At the anisotropic Eliashberg theory in PBEsol level, LaPt in Cmcm shows a critical temperature within the anisotropic Migdal–Eliashberg formalism of 0.2 K.
According to hybrid DFT (HSE06), antiperovskite IK₃O has a theoretical lowest direct bandgap of 2.37 eV.
At the DFT (r2SCAN) level, Ga3Si5P2 in R-3m shows a density of 3.33 g/cm³, a formation energy ΔEcp relative to the most competing phases of 31 meV/atom, an E_coh of 4.04 eV atom⁻¹ and a DOS at EF of 0.11 per eV per atom.
According to DFT (r2SCAN), O₆SbTiTl in P312, #149 has a ΔHf of -1.91 eV atom⁻¹.
At the DFT (r2SCAN) level, LaGeBO5 in P31 (temperature: 300, grain: 20) shows a κL along the highest-κ direction at 300 K (r2SCAN, BTE) of 4.69 W m⁻¹ K⁻¹, a directionally averaged lattice thermal conductivity κl at 300 K for a monoisotopic composition (Peierls–Boltzmann equation, r2SCAN) of 3.28 W m⁻¹ K⁻¹, a four-phonon scattering rate of heat-carrying phonons normalized to their total rate at 300 K (Boltzmann equation, r2SCAN functional) of 9 % and a phonon mean free path at which the normalized cumulative κL reaches 0.5 (BTE with r2SCAN, T = 300 K) of 27.3 nm.
At the a learned potential, which relaxed it where DFT didn't level, Be₃CuMo₂ in R3̄m, #166 shows a MLIP-optimized volume of 10.87 Å3/atom, a formation energy E_f from a purely MLIP-based relaxation of -0.174 eV atom⁻¹ and a distance to the convex hull for the structure optimised solely with a machine-learnt potential of 47 meV/atom.
At the r2SCAN+rVV10 level, CaLaRu₄Si₄ in P4/mmm, #123 shows a ΔHf of -0.85 eV atom⁻¹.
According to DFT (r2SCAN), BiLiO₃ in R3c, #161 has a ΔHf of -1.33 eV atom⁻¹.
At the r2SCAN+rVV10 level, Cd₂I₂LiSb in I4̄m2, #119 shows a Fröhlich αe of 0.76, a large-polaron binding energy Ep (electrons) of 13.1 meV, a hole Fröhlich coupling constant α of 1.94, an Eb of the large hole polaron of 35.3 meV, an average LO phonon energy of 17 meV and a zero-frequency permittivity ε(0) used in polaron modelling of 9.1.
According to hybrid DFT (HSE06), KH4ClF4 in C2 has a theoretical band gap Eg of 7.79 eV.
At the DFT (r2SCAN) level, O₆SrV₂ in C2/m, #12 shows a density of 3.43 g/cm³, a formation energy ΔEcp relative to the most competing phases of 18 meV/atom and an E_coh of 5.93 eV atom⁻¹.
At the DFT-PBE level, CuGaISb in R3m, #160 shows a magnetic moment of 0.00 μB per atom.
According to r2SCAN+rVV10, LiMgP₃Zn₃ in Cm, #8 (remark: without LO-TO splitting) has a highest-frequency Γ mode without LO–TO splitting of 406 cm⁻¹.
According to DFT (r2SCAN), AlBBeTi₂ in Amm2, #38 has a density of 3.88 g/cm³, an E_coh of 5.16 eV atom⁻¹ and a DOS at EF of 0.37 per eV per atom.
According to r2SCAN+rVV10, BaZn2P2 in Pnma has a ΔHf of -0.85 eV atom⁻¹.
At the r2SCAN, of the electrons alone, at long wavelengths level, ClF₃Hf in Cmcm, #63 shows a birefringence Δn of 0.168 and a refraction index of 1.627.
According to DFT (r2SCAN), AlCu₂RuSi in P4/mmm, #123 has a density of 7.61 g/cm³, an E_coh of 4.82 eV atom⁻¹ and a DOS at EF of 0.309 per eV per atom.
According to DFT-PBEsol, Ti2MoAl in Fm-3m has an αK_T (PBEsol, 300 K) of 3.47 MPa/K.
At the r2SCAN+rVV10 level, HNaO₂Zr in P4mm, #99 shows a lowest optical phonon frequency of 118 cm⁻¹, a frequency of the highest optical mode at the Γ point (LO–TO splitting included) of 1745 cm⁻¹ and a frequency of Na vibrating in phase with its periodic images of 172 cm⁻¹.
At the the Bethe-Salpeter equation (on r2SCAN's bands) level, Na₃OS₃V in R3m, #160 (gap: G0W0) shows a BSE binding energy of the lowest singlet exciton of 0.485 eV, an energy difference ΔE between the lowest bright exciton and the lowest singlet state of 0.000 meV, a total oscillator strength f_tot of the first bright exciton of 0.85 per nm³, a polarization-maximized oscillator strength of the lowest bright excitonic transition of 1.3 per nm³ and a singlet–triplet exchange splitting of the lowest exciton of 184.5 meV.
At the derived from G0W0 from r2SCAN level, ordered SnTe₀.₅Se₁.₅ in P3̄m1, #164 (start: r²SCAN) shows a theoretical abs(Eg(G0W0) − 0.95 eV) of 0.18 eV.
At the PBEsol, at 300 K with vibrations level, ordered Y₂Se₁.₅S₁.₅ in R32, #155 shows a mean atomic volume at T = 300 K from the PBEsol functional with lattice vibrations of 26.43 Å3/atom.
At the the Bethe-Salpeter equation (on r2SCAN's bands, from G0W0's gap) level, Zn2(Se2O4)(SeO3) in Cm (gap: G0W0) shows a theoretical energy of the lowest optically active exciton (with Eg from G0W0) of 4.05 eV.
At the DFT (r2SCAN) level, Cl₂O₅Zr in C2, #5 shows a density of 2.91 g/cm³, a formation energy ΔEcp relative to the most competing phases of 338 meV/atom and an E_coh of 3.91 eV atom⁻¹.